First-principles data

| Compound | Space group | System | Functional | Remark | Result |
|---|---|---|---|---|---|
| quadruple perovskite NaCu3V4O12 | - | Cd_Cu, 1/6 substitution | r2SCAN meta-GGA | doubtful: the cells may differ in a second way, such as a distortion that only some of them made, so their differences needn't come from the stated change | ΔE_sub -0.82 eV |
| La2PtSe | R-3m | - | HSE06 hybrid DFT | doubtful | avg. Fermi velocity vF 3.399 10⁵ m/s |
| CsNaPtAs2(100) surface | Cmcm, orthorhombic | slab thickness = 6.8 Å | r2SCAN meta-GGA | - | surface energy γ 0.16 J/m² |
| RuAl2(001) surface | I4/mmm, tetragonal | slab thickness = 8.4 Å | DFT-LDA | - | electron work function 3.15 eV |